Simulation summary

Calculations on a germanium-for-tungsten substitution (Ge_W) in tungsten mononitride (WN) (space group Pm3̄m, No. 221) with DFT (r2SCAN) yield a Bader charge on Ge of 1.07 e, a local magnetic moment on Ge of 0 Bohr magnetons, a defect relaxation volume of -0.4 Å^3 and a closest Ge-N contact of 2.11 Å.